Computed values

1. CsVF3 [R-3m]: r²SCAN+U crystal density 4.66 g/cc, signed distance to the hull of all other phases (positive above) 7 meV atom⁻¹
2. Ca2ErTaO6 [P21/c]: DFT-r2SCAN crystal density 6.75 g/cc, signed distance to the hull of all other phases (positive above) -5 meV atom⁻¹
3. Mg₂Al₄C₄H [P3m1], no spin: DFT-r2SCAN crystal density 2.85 g/cc, E_coh 4.65 eV per atom
4. monoclinic silver(I,III) oxide: DFT-r2SCAN crystal density 7.60 g/cc, signed distance to the hull of all other phases (positive above) -36 meV atom⁻¹, E_coh 3.01 eV per atom [observed: density = 7.483 g/cm³ (298 K)]
5. ZnCo₄La [Cmmm]: DFT-r2SCAN crystal density 7.94 g/cc, signed distance to the hull of all other phases (positive above) 44 meV atom⁻¹, E_coh 4.11 eV per atom, density of states at the Fermi energy 0.67 per eV per atom
6. GaY₄Te₃ [P4₁22]: DFT-r2SCAN crystal density 5.80 g/cc, signed distance to the hull of all other phases (positive above) -5 meV atom⁻¹, E_coh 4.68 eV per atom, density of states at the Fermi energy 0.31 per eV per atom
7. Cd2SiTe4 [I-4]: r²SCAN+rVV10 crystal density 5.61 g/cc, signed distance to the hull of all other phases (positive above) 0 meV atom⁻¹, E_coh 2.83 eV per atom
8. Mg₂AsBr [I4̄2d]: DFT-r2SCAN crystal density 2.97 g/cc, signed distance to the hull of all other phases (positive above) 171 meV atom⁻¹, E_coh 2.87 eV per atom
9. MgAlB4 [P6/mmm]: r²SCAN+rVV10 crystal density 2.95 g/cc, signed distance to the hull of all other phases (positive above) -29 meV atom⁻¹, E_coh 5.32 eV per atom, density of states at the Fermi energy 0.11 per eV per atom
10. IrTiP [F4̄3m]: DFT-r2SCAN crystal density 9.38 g/cc, signed distance to the hull of all other phases (positive above) 68 meV atom⁻¹, E_coh 6.12 eV per atom
11. Ni₉O₁₀ [P1̄]: r²SCAN+U crystal density 6.39 g/cc, signed distance to the hull of all other phases (positive above) 42 meV atom⁻¹
12. Ir₄Mn₆CsAs₂ [I4/mmm]: DFT-r2SCAN crystal density 9.89 g/cc, signed distance to the hull of all other phases (positive above) 17 meV atom⁻¹, E_coh 4.69 eV per atom, density of states at the Fermi energy 0.42 per eV per atom
13. ThNbC2 [R-3m]: DFT-r2SCAN crystal density 9.95 g/cc, signed distance to the hull of all other phases (positive above) 121 meV atom⁻¹, E_coh 7.32 eV per atom, density of states at the Fermi energy 0.36 per eV per atom
14. Cu₂Co₇FeTe₂ [P3m1]: DFT-r2SCAN crystal density 7.80 g/cc, signed distance to the hull of all other phases (positive above) 85 meV atom⁻¹, E_coh 4.17 eV per atom, density of states at the Fermi energy 0.62 per eV per atom
15. NaBa7MnMo7O32 [P-4]: r²SCAN+rVV10 crystal density 4.79 g/cc, signed distance to the hull of all other phases (positive above) 19 meV atom⁻¹, E_coh 5.82 eV per atom
16. Dy₂O₃ (dysprosia) [C2/m]: DFT-r2SCAN crystal density 9.06 g/cc [observed: Dy2O3 (bcc, Ia-3): density = 8.15 g/cm³]
17. Pd₉Nb₁₁Te₄ [C2/m]: DFT-r2SCAN crystal density 8.56 g/cc, signed distance to the hull of all other phases (positive above) 122 meV atom⁻¹, E_coh 5.16 eV per atom, density of states at the Fermi energy 0.78 per eV per atom
18. Al₃AuLa [I4mm]: DFT-r2SCAN crystal density 6.64 g/cc, signed distance to the hull of all other phases (positive above) -49 meV atom⁻¹, E_coh 4.35 eV per atom, density of states at the Fermi energy 0.24 per eV per atom
19. AgScTe2 [I-42d]: r²SCAN+rVV10 crystal density 5.05 g/cc, E_coh 3.82 eV per atom
20. FeNi₄O₅ [I4/m]: r²SCAN+U crystal density 6.58 g/cc
21. Sn₂YO₃Cl [P4/nmm]: r²SCAN+rVV10 crystal density 5.63 g/cc, signed distance to the hull of all other phases (positive above) 53 meV atom⁻¹, E_coh 5.31 eV per atom
22. Hf₁₅AcLaSr₁₅O₄₈ [P1]: r²SCAN0 crystal density 7.72 g/cc, signed distance to the hull of all other phases (positive above) 32 meV atom⁻¹
23. TlTi₁₆Hf₈C₁₆S₁₂ [P6̄m2]: DFT-r2SCAN crystal density 6.33 g/cc, signed distance to the hull of all other phases (positive above) 87 meV atom⁻¹, E_coh 6.61 eV per atom, density of states at the Fermi energy 0.42 per eV per atom
24. InZr₃ [Pmma]: DFT-r2SCAN crystal density 7.21 g/cc, signed distance to the hull of all other phases (positive above) 25 meV atom⁻¹, E_coh 5.14 eV per atom, density of states at the Fermi energy 0.78 per eV per atom